formula & space group & case & functional & remark & electronic density of states near the Fermi level (within about 0.4 eV) [states/eV per atom] \\
\hline
VNi2Ga & I4/mmm & Nb substituting for V, 1 in 8 & r²SCAN & - & 0.835 \\
Ta$_2$Nb$_5$V$_5$ & P2/m, monoclinic & - & optPBE-vdW & - & 1.553 \\
YScInAl & F$\bar{4}$3m, cubic & neutral aluminum-on-yttrium antisite, periodic cell with 32 atoms & r2SCAN+D3(BJ)-ATM+SOC & - & 0.547 \\
ZnV2O4 & I41/amd & Co substituting for Zn, 1 in 4 & HSEsol & not the ground state; doubtful: the cells may be in different spin or electronic states, so their differences needn't come from the stated change & 0.000 \\
Ta3Mo5 & P4/mmm & W substituting for Mo (next to 2 Mo and 6 Ta), 1 in 20 & BEEF-vdW & - & 0.589 \\
Cr$_3$Ni & Pm$\bar{3}$n, cubic & substitutional platinum on the nickel site, 1-in-8 replacement & HSE06 & doubtful: the cells may differ in a second way, such as a distortion that only some of them made, so their differences needn't come from the stated change & 0.853 \\
Sc$_3$GeTe$_2$ & Fddd, orthorhombic & - & vdW-DF2 & - & 0.488 \\
Mo3VS4Te4 & Imm2 & - & LDA & - & 0.425 \\